Cs2Hg3Te4 (Pbcn, orthorhombic) by r2SCAN+rVV10 -> total magnetic moment per atom 0.00 μB/atom
BaRh2Zn2B (P4/mmm) by r²SCAN -> total magnetic moment per atom 0.00 μB/atom
Li4AmZrN4 (P-3m1, trigonal) by r²SCAN -> mean atomic volume 10.8 Å3/atom
Pd2P2O7 (P-31m, trigonal) by r²SCAN -> largest site-resolved magnetic moment 1.34 μ_B, net magnetization 0.00 T, energy gain of the FM state over the most stable alternative spin configuration -45 meV per magnetic atom
Sr3AsN (Pnma, orthorhombic) by HSEsol -> computed bandgap energy 1.60 eV
YTiSb (I4/mmm, tetragonal) by GGA-PBE -> volumetric mass density 6.10 g/cm³, ΔE vs. competing phases 47 meV per atom, crystal binding energy relative to isolated atoms 4.79 eV atom⁻¹, D(E_F) 1.21 per eV per atom
PbZrO3 (R3c) by vdW-DF-cx -> total magnetic moment per atom 0.00 μB/atom
LuNi (P63/mmc, hexagonal) by GGA-PBE -> total magnetic moment per atom 0.00 μB/atom
alpha-CrF4 by r2SCAN+U -> largest site-resolved magnetic moment 1.55 μ_B, net magnetization 0.00 T, energy gain of the FM state over the most stable alternative spin configuration -13 meV per magnetic atom
Re2RuRh2 (R3m) by r²SCAN -> mean atomic volume 14.1 Å3/atom
Y3FeNi8 (R-3m, rhombohedral) by r²SCAN -> total magnetic moment per atom 0.36 μB/atom
NaLiCO3 (P-6, hexagonal) by r²SCAN -> total magnetic moment per atom 0.00 μB/atom
GdIr3Be2 (P6/mmm, hexagonal) by r²SCAN -> volumetric mass density 14.33 g/cm³, crystal binding energy relative to isolated atoms 6.20 eV atom⁻¹, D(E_F) 0.51 per eV per atom
Hf5CuGe3 (P63/mcm, hexagonal) by r²SCAN -> total magnetic moment per atom 0.00 μB/atom
BaTlSn (P63/mmc) by r²SCAN -> mean atomic volume 35.7 Å3/atom
Sr2CoAl6 (Fm-3m, cubic) by GGA-PBE -> ΔE_f -0.20 eV atom⁻¹